DFT results

Ca2LaGeN (P4/mbm); r²SCAN; theoretical density: 4.41 g/cm3; energy relative to competing phases: -37 meV/atom; cohesive energy Ec: 4.44 eV atom⁻¹; density of states at the Fermi energy: 0.02 per eV per atom
nickel manganese oxide (Ni4MnO5) (R-3m); r2SCAN+U; theoretical density: 6.48 g/cm3
thallium iron oxide (TlFeO3) (Pnma); r2SCAN+U; theoretical density: 8.94 g/cm3; energy relative to competing phases: 30 meV/atom
beta-FeP4 (C2/c); r²SCAN; theoretical density: 4.12 g/cm3; cohesive energy Ec: 3.99 eV atom⁻¹; vs experiment: FeP4 (monoclinic, P21/c): density 4.13 g/cm³ (298 K, X-ray density)
CuSi4O8N2Cl (P21/m); r2SCAN+rVV10; theoretical density: 2.51 g/cm3; energy relative to competing phases: 74 meV/atom; cohesive energy Ec: 5.87 eV atom⁻¹
TiMoRe2 (P4/mmm); r²SCAN; theoretical density: 14.22 g/cm3; energy relative to competing phases: 11 meV/atom; cohesive energy Ec: 6.68 eV atom⁻¹; density of states at the Fermi energy: 0.36 per eV per atom
Tm2BeB3C2 (Pmc21); r²SCAN; theoretical density: 7.85 g/cm3; energy relative to competing phases: 28 meV/atom; density of states at the Fermi energy: 0.16 per eV per atom
Ti(NO3)4 (P21/c); r2SCAN+rVV10; theoretical density: 2.37 g/cm3; energy relative to competing phases: -38 meV/atom; cohesive energy Ec: 4.24 eV atom⁻¹; vs experiment: density 2.16 g/cm³